With B2GP-PLYP-D3(BJ)//ωB97X-D3(BJ), we obtain for the gas-phase reaction e + ScH<sub>2</sub>(OH) → OH⁺ + ScH<sub>2</sub> + 2e (remark: not checked against measurements) a thermochemical threshold energy at 0 K of 18.61 eV.
Calculations on breakdown of CH<sub>3</sub>N(C)CH<sub>2</sub>CN(CH)CH<sub>3</sub> already adsorbed on nickel (111) into CH<sub>3</sub>N(C)CH<sub>2</sub>C* and CH<sub>3</sub>NCH* with optB88-vdW//rev-vdW-DF2 (remark: the same calculation in rev-vdW-DF2 missed its lab check) yield an activation barrier from the adsorbed reactant of 0.52 eV.
With BEEF-vdW on rescaled rev-vdW-DF2 geometries, we obtain for Sn in place of one Rh atom 5.2 Å below the Rh(110) surface (remark: the same calculation in rev-vdW-DF2 missed its lab check on pure metals; run without spin, though it may be magnetic) a substitution energy (Sn taken from solid α-Sn, Rh returned to solid Rh) of -0.67 eV.
With ωB97X-D3(BJ), we obtain for the protonolysis channel of the gas-phase NbCl5 + (CH3)2NNH2 reaction leading to Nb(CH3N(CH3)NH)Cl4 + HCl a H-Cl distance (new bond in the second product) of 1.28 Å and a H-Cl Mayer bond order (new bond in the second product) of 0.99.
With PBE0-D3(BJ), we obtain for the gas-phase reaction ZrCp(NMe2)3 + H2O → Zr(NMe2)3(OH) + CpH a magnitude of the transition state's imaginary frequency of 824 cm-1, a O-H distance in the transition state (breaking bond) of 1.375 Å, a Zr-C distance in the transition state (breaking bond) of 3.677 Å, a C-H distance in the transition state (forming bond) of 1.281 Å and a Zr-O distance in the transition state (forming bond) of 2.135 Å.
With RPBE//r2SCAN+rVV10, we obtain for the reaction HF(g) → F(surface) + 1/2 H2(g) on initially bare Mo(110), after adsorbing 7.2 F per nm² (0.84 nm² cell) (remark: r2SCAN+rVV10 missed its lab check) a mean reaction energy (from zero up to this coverage) of -1.00 eV.
With RPBE//rev-vdW-DF2, we obtain for the conversion of adsorbed CH<sub>3</sub>C(C)C(CH)(CH<sub>3</sub>)O and adsorbed oxygen into adsorbed CH<sub>3</sub>C(C)C(C)(CH<sub>3</sub>)O and adsorbed OH on Ru(0001) (remark: not checked against measurements) a reaction energy (each species adsorbed separately) of 0.32 eV.
With r2SCAN meta-GGA, we obtain for Co on Nb's site next to a vacancy of Nb in Nb (Im-3m) (in the lowest form on its migration path) (remark: the same calculation in PBEsol missed its lab check) a lowest principal value of the elastic dipole (positive if it expands the crystal) of -17.3 eV, a middle principal value of the elastic dipole (positive if it expands the crystal) of -17.3 eV and a highest principal value of the elastic dipole (positive if it expands the crystal) of -15.7 eV.
With transition-state theory on rev-vdW-DF2//r2SCAN+rVV10, we obtain for bis(acetylacetonato)dioxomolybdenum adsorbed on a full inhibitor layer of aniline (bound by aniline → C6H6N* + ½ H2; 2.0 per nm²), less one molecule per cell, on bare W(110) (1.48 nm² cell, gas at 10 Pa) (remark: not checked against measurements; with estimated vibrations) a log10 of the equilibrium fractional coverage by the intact molecule, ignoring reactions (250 °C) of 0.0.
Calculations on the Mn-O pair (Mn on Al's site and interstitial O) in Al (Fm-3m) (108-site supercell, 4.35 Å apart, sharing 1 host neighbour, O beside 4 Al) with r2SCAN meta-GGA yield a magnetic moment of Mn of 3.28 μB and a magnetic moment of O of 0.00 μB.
With ωB97M-V//ωB97X-D3(BJ), we obtain for the gas-phase dissociation Co(EtCp)H⁻ → Co(EtCp) + H⁻ (remark: not checked against measurements) a dissociation energy at 0 K of 3.32 eV.
Calculations on an ordered monolayer of the alkyne C10H18 (R-C≡CH → RCC* + ½ H2, R = octyl) on clean Co(0001) (grafting density 3.81 molecules/nm², 1 per simulation cell) with r2SCAN+rVV10 on rev-vdW-DF2 geometries (remark: not checked against measurements) yield a reaction energy per molecule (from the uncoated surface and the gas, negative if favourable) of -2.58 eV and a work function of the uncoated surface of 5.11 eV.
With ωB97M-V/SMD//B3LYP-D4, we obtain for Ge–H bond scission by HF(aq) in the GeH(SiH<sub>3</sub>)(OH)–H cluster model of SiGe (3 additional explicit water molecules, 1 M etchant, associative mechanism) (remark: this method missed its lab check; the change with temperature is unreliable; ωB97M-V's barriers for Ge and SiGe are far above those from measured etch rates) a Gibbs energy barrier at 80 °C (largest rise from the reactants or any minimum reached first) of 137.9 kJ/mol and a log10 of the Eyring rate per bond in s⁻¹ (80 °C, 1 mol/L of etchant) of -7.5.
Calculations on the gas-phase ion-pair formation e⁻ + n-C5H12 → nPr⁺ (rearranged) + C2H5⁻ + e⁻ (parent molecule: pentane) with r2SCAN-D4//ωB97X-D3(BJ) (remark: not checked against measurements) yield a thermochemical threshold energy at 0 K of 10.99 eV.
Calculations on Ta(HBr)(NH2)Br3 adsorbed on N-terminated ε-TaN(10-11) with rev-vdW-DF2 (remark: this method missed its lab check) yield a formation energy (against Ta(s), HBr(g), NH3(g) and H2(g)) of -7.20 eV.
Calculations on the (H<sub>i</sub>–Ge<sub>Ga</sub>) defect complex in GaN (gallium mononitride) (charge 0, Cs symmetry, local vibrational mode: the highest of 3, mainly a stretch of Ge-H) with r2SCAN meta-GGA yield a harmonic wavenumber of 1717 cm-1 and a harmonic wavenumber (D in place of the defect's H) of 1230 cm-1.